Simulation summary

Mg12In3Bi (P4/mmm), neutral C interstitial, 32-atom cell, from the pure elements by DFT-LDA (remark: doubtful: it includes the strain energy of another functional's geometry) → defect formation enthalpy ΔHf 1.4 eV
AsS₃Sc₄(100) slab (I4/mmm, #139), d_slab = 10.4 Å by r2SCAN+D3(BJ)-ATM → density of states within about 0.2 eV of the Fermi energy 0.573 states/eV per atom
Cl₅Fr₂OW(100) slab (I4mm, #107), d_slab = 7.1 Å by HSE → density of states within about 0.2 eV of the Fermi energy 0.534 states/eV per atom
Heusler Fe₂MnSi, magnesium substituting for iron (Mg(Fe)), substituted fraction x = 1/16 by GGA-PBEsol → density of states within about 0.4 eV of the Fermi energy 0.788 states/eV per atom, spin polarization near EF 82.02 %, net magnetic moment of the simulation cell (spin only) 24 μB, largest local spin magnetic moment μ_spin 2.468 μB
Al₄Ga₂N₃P₃ (Cm, #8), iron substituting for gallium (Fe(Ga)) (4-fold site), substituted fraction x = 1/4 by vdW-DF2 → theoretical energy gap between occupied and unoccupied states 0.000 eV
potassium chromium disulfide (R3m, #160), zinc substituting for chromium (Zn(Cr)), substituted fraction x = 1/7 by r²SCAN → net magnetic moment of the simulation cell (spin only) 17 μB, largest local spin magnetic moment μ_spin 2.927 μB
AlAsInSb (R3m, #160), neutral interstitial arsenic (Asᵢ), 28-atom simulation cell, with respect to the elemental phases by r²SCAN → defect formation enthalpy ΔHf 2.7 eV
Na4NpO5 (I4/m) by PBE0 (remark: doubtful) → theoretical max. energy gap near EF 4.796 eV